DFT results

Calculations on PdPb3Bi2 [P4/nmm] with linear response in PBEsol yield a λ$_e$-ph of 1.02.

Calculations on Pb$_3$Sb$_4$O$_9$ [R3] (temperature: 300) with Boltzmann equation in the hybrid HSE06 yield an average phonon linewidth as a percentage of frequency at 300 K from a BTE calculation at the HSE06 level of 14.09 %.

With HSE06+D3, we obtain for As2S3 [Pnma] a calculated smallest direct band-gap energy E$_g$,dir of 1.88 eV and a ρ$_{calc}$ of 4.02 g/cm^3. When As2S3 (phase not stated) is measured, the smallest direct gap is 2.9 eV (single crystal, 10 K, strong direct-transition edge, optical absorption) and the density is 3.43 g/cm³ (300 K).

With r2SCAN, we obtain for YTe [Cmcm] a modulus of rigidity (G) of 28 GPa and a Young's modulus of 72 GPa.

With r2SCAN, we obtain for AgUS3 [Pnma] a bulk modulus B$_0$ of 49 GPa.

With phonons at Γ and the response to a field (r2SCAN+U), we obtain for O1-NiO2 [P-3m1] (temperature: 600, bands: hse06, carriers: electrons, doping: 19) an ε$_{static}$ as supplied to AMSET of 11.7 and an effective polar optical phonon energy ħω_po of 86 meV.

Calculations on B$_2$OS$_2$ [P$\bar{3}$m1] with rev-vdW-DF2 yield a volume of 13 Å³ per atom.

Calculations on Au$_5$ZnSi [P4/mmm] with r2SCAN yield a charge-current spin polarization P$_j$ (majority spin positive) of 0.00 %, a smallest unscreened plasma frequency for any polarisation direction of 7.33 eV, a maximum plasma frequency over all directions of 7.40 eV, a resistivity scaling figure of merit ρ$_0$ × λ of 10.3 10⁻¹⁶ Ω m², a (ρλ)_min (best transport axis) of 10.1 10⁻¹⁶ Ω m² and a highest ρλ among the transport axes of 10.6 10⁻¹⁶ Ω m².